Calculated properties

DFT (r2SCAN) predicts that AlCrO3 (space group R-3) (start: r²SCAN) has a r2SCAN mean-field band gap underlying one-shot GW of 3.39 eV.